{"compound": "surface obtained by adding 8.4 O atoms per nm² to the bare (100) face of TiN", "system": "recoil ejection of TiO from the surface, TiO (bridging ligands included) given a 16.47 eV kick normal to and out of the surface, 1 Ti-N, 3 Ti-O and 1 O-Ti bonds to the surface, Ti lying 0.25 Å below the top atom, 0.71 nm² lateral cell, 0 K, one MD run", "method": "r²SCAN molecular dynamics", "force on TiO at 79.26 fs (positive back toward the surface) [eV/Å]": 1.70, "force on TiO at 100.94 fs (positive back toward the surface) [eV/Å]": 0.95, "force on TiO at 126.43 fs (positive back toward the surface) [eV/Å]": 0.62}